TaMo8 (I4/mmm), at 3 GPa
functional: r2SCAN
remark: doubtful: the k-mesh, or the interpolation on it, may be too coarse
DOS near E_F (about ±0.2 eV): 0.515 states/eV per atom

H₄GeNI₃ (R3, #146)
functional: SevenNet-0+D3(BJ) (machine-learned potential)
remark: doubtful: it relaxed to a cell whose proportions differ from the given one's by over 8%; without LO-TO splitting
highest Γ-point phonon frequency: 3170 cm-1

A15 Nb₃Ir
functional: r2SCAN
calculated band gap E_g: 0.00 eV
expt.: band gap 0 eV (A15, a metal, no gap)

Ta₆V₂Pd (Immm, #71), uniaxially strained by +1.5% along [010]
functional: BEEF-vdW
volume per atom: 17.1 A^3/atom

Cd6TeS5 (P31m)
functional: PET-OMat-S+D3(BJ) (machine-learned potential)
Hill shear modulus: 14.88 GPa
aggregate Young's modulus Y (VRH): 40.91 GPa
second-order elastic constant C11: 75.21 GPa
second-order elastic constant C12: 47.05 GPa
second-order elastic constant C13: 39.46 GPa
second-order elastic constant C33: 86.83 GPa

FeCu3C6N6 (P-31m), on the lattice of FeAg3C6N6
functional: PBEsol
average nearest-neighbor distance: 1.358 Å
⟨d_NN⟩ (Cu site, 2-fold coordination): 1.857 Å

Zr₂OsCo (R3̄m, #166), under biaxial strain of +1.5% in the (110) plane
functional: PBEsol
remark: not the ground state
lattice parameter c: 11.04 Å
mass per unit volume: 10.71 g/cm3
average nearest-neighbor distance: 2.756 Å
minimum first-shell distance around Os: 2.765 Å
maximum first-shell bond length around osmium: 2.816 Å
out-of-plane strain ε_⊥ for the (110) orientation: -1.544 %

Y₃GaSe₂ (Immm, #71), 3 GPa
functional: PBEsol
calculated band gap E_g: 0.00 eV

ordered Hf₁.₅Ti₁.₅Ni₂Zn (I4/mmm, #139), I4/mmm chemical order, 100% hetero-pairs
functional: PET-OMat-S (machine-learned potential)
volume per atom: 15.5 A^3/atom

La₂Nb₂C₃ (C2/m, #12)
functional: PET-OMat-S (machine-learned potential)
min. optical phonon freq. at Γ (imag. as negative): 93.85 cm-1

CoNi5 (Cmmm)
functional: PBEsol+DMFT
highest long-lived on-site d-electron moment in the paramagnetic (PM) phase: 1.318 μ_B
largest instantaneous d-electron local moment: 1.763 μ_B
quasiparticle mass enhancement: 2.561

FeCoPtNi (Pmmm, #47)
functional: rMS-RPBEl
remark: doubtful: it includes the strain energy of another functional's geometry
heat of formation: -0.23 eV/atom

cubic Laves phase UAl₂, uniaxially strained by +0.8% along [001]
functional: WC
total magnetic moment per atom: 0.76 μ_B/atom

Pd₃IrGe₄ (C2/m, #12)
functional: r2SCAN
DOS near E_F (about ±0.2 eV): 0.297 states/eV per atom

Ba2AlTaO6 (Fm-3m)
functional: PBEsol
CBM effective mass: 0.84 m0

Pb2CoPO6 (Fm-3m)
functional: MS-B86bl
volume per atom: 11.2 A^3/atom